formula  symmetry  theory  result
Gd2 O6 Se1  I-42m  r2SCAN  theoretical density 6.44 g/cm3; decomposition energy ΔEd (compound minus competing phases) 71 meV atom⁻¹; cohesive energy 5.51 eV atom⁻¹
Cr1 Ir2 Zn1(103)  P4/mmm  r2SCAN  E_surf 2.2 J m-2
Ba3 Mg1 Tl1(120)  Pmc21  r2SCAN+rVV10  E_vac − EF 2.7 eV
Nb1 O2 Sc1  P21/m  r2SCAN  V/N 14 Å3/atom